First-principles data

formula & case & method & remark & result \\
\hline
bare Ru(0001) slab & Cl atom (in Cl2Si; bonded to Si) of reacted SiH2Cl2 (split into Cl2Si (on Ru) and 2 × H (on Ru)), areal coverage of 0.99 per square nanometer & PBEsol ΔSCF on r²SCAN+rVV10 geometries & not checked against measurements; other products may be lower & ΔBE(Cl 2p3/2) vs. Cl bonded to Si in SiH2Cl2(g) (adsorbate-free surface work function Φ added) -2.41 eV \\
bare Si(100), with buckled dimers (p(2×2)) & Cl atom (bonded to Zr, and to Si of the surface; one of 2 alike) of intact adsorbed ZrCl4, coverage 0.85 per nm² & PBEsol ΔSCF on r²SCAN+rVV10 geometries & not checked against measurements; partly dissociated, with a bond stretched by over 18%; at best metastable, as a reacted form is lower & chemical shift ΔE_b of the chlorine 2p3/2 binding energy relative to chlorine bonded to zirconium in ZrCl4 vapour -1.34 eV \\
pristine InP(110) & Cl atom (bonded to P of the surface) of reacted Cl2 (split into Cl (on In) and Cl (on P)), areal coverage of 0.68 per square nanometer & HSE06 ΔSCF on r²SCAN+rVV10 geometries & not checked against measurements; other products may be lower & Cl 2p3/2 core-level shift with respect to Cl bound to another Cl in gaseous Cl2 -3.62 eV \\
hydroxylated (0001) surface of α-Al2O3 with a bridging OH density of 15.3 nm⁻² & Cl atom (in Cl2Ti; bonded to Ti; one of 2 alike) of the adsorbed product of the step O-H* + O-TiCl3* → (O)2TiCl2* + HCl (earlier: TiCl4 binds at O-H and loses Cl as HCl), areal coverage of 0.73 per square nanometer & r²SCAN ΔSCF on r²SCAN+rVV10 geometries & not checked against measurements; the product may have lower forms & chemical shift ΔE_b of the chlorine 2p3/2 binding energy relative to chlorine bonded to titanium in TiCl4 vapour -3.68 eV; initial-state term of ΔE_B(Cl 2p3/2) relative to Cl attached to Ti in TiCl4 gas -2.94 eV; final-state contribution to the Cl 2p3/2 core-level shift relative to Cl bonded to Ti in gas-phase TiCl4 -0.74 eV \\